Calculated properties

Formula, Case, Method, Remark, Result
bare Cu(111) surface, "methoxo(methyl)bis(methylcyclopentadienyl)hafnium adsorbed, 1.48 nm² cell", transition-state theory on optB88-vdW//r2SCAN+rVV10, not checked against measurements, kB T² d ln k_des/dT for molecular desorption at 250 °C 1.02 eV; log10 of the molecular desorption rate constant in s⁻¹ at 150 °C 5.9; log10 of the molecular desorption rate constant in s⁻¹ at 250 °C 8.3; log10 of the molecular desorption rate constant in s⁻¹ at 350 °C 9.8; log10 of the molecular desorption rate constant in s⁻¹ at 450 °C 10.9
c-boron nitride, "Cu atom occupying a B lattice site, charge state -2", r2SCAN + T-matrix, not checked against measurements; the defect's scattering is probably a little low; a weak resonance can come from the cell's size, phonon-scattering resonance frequency f_res 6.4 THz
CH₂N* → HCN* + H* on the Al-terminated Al₃Ti(110) surface, -, harmonic transition-state theory on RPBE//rev-vdW-DF2, -, "log10 of the rate constant of the forward reaction in s⁻¹ at 200 °C -0.2; log10 of the rate constant of the forward reaction in s⁻¹ at 300 °C 2.1; log10 of the rate constant of the forward reaction in s⁻¹ at 400 °C 3.7; log10 of the reverse rate coefficient in s⁻¹ per surface site at 300 °C, for unit coverages of the reacting species 8.7"
ion-pair dissociation of gaseous SnS into Sn⁺ and S⁻ by electron impact, -, PBE0-D3(BJ)//ωB97X-D3(BJ), not checked against measurements, thermodynamic threshold (T = 0 K) 9.89 eV
Si–Si bond rupture in aqueous medium with HF as the etching species (silicon represented by the cluster SiH₂(OH)–SiH₂SiH₃), "3 further explicit waters, etchant at 1 mol/L, associative path", ωB97M-V/SMD//B3LYP-D4, this method missed its lab check, electronic energy change from the isolated reactants to the product complex -146.2 kJ/mol
H-terminated Si₀.₅Ge₀.₅(100)-(2×1) (one H per dimer atom), "C atom (in C2H6N; bonded to 3 H and N; one of 2 alike) of reacted Sn(NMe2)4 (split into C6H18N3Sn (on Ge) and C2H6N (on Si)), coverage 0.82 per nm²", HSE06 ΔSCF on r2SCAN+rVV10 geometries, "its lab check passed, but had no case like this; one random arrangement of the alloy; other products may be lower", carbon 1s ionisation energy referred to the adsorbate-free surface's vacuum level after calibration against a single measured line 289.79 eV
gas-phase dissociative ionization e⁻ + GaMe(OiPr) → Ga(OiPr)⁺ + CH3 + 2 e⁻, -, ωB97M-V//ωB97X-D3(BJ), not checked against measurements, thermodynamic threshold (T = 0 K) 9.69 eV
bare m-HfO₂(-111) surface, "ordered monolayer of the carboxylic acid C13H10O2 (R-COOH → RCOO* + H*, R = biphenyl-4-yl, H* on a surface anion), 2.29 molecules per nm², 1 per cell", rev-vdW-DF2, this kind of calculation missed its lab check; such tilts were far too large, angle between the chain axis and the surface normal 58 degrees